Simulation summary

Calculations on a neutral Y-on-Sc antisite defect (YSc) (site 1 of 2) in Al2Sc4YN7 (space group No. 12) (42-atom supercell) with GGA-PBEsol yield a computed widest gap near the Fermi level of 0.297 eV and a computed gap between filled and empty levels of 0.297 eV.
With HSE06 hybrid DFT, we obtain for S substituting for O (site 3 of 3) in Ta2Cr2O11 (space group R-3m) (1 in 22) a computed widest gap near the Fermi level of 1.995 eV and a computed gap between filled and empty levels of 1.995 eV.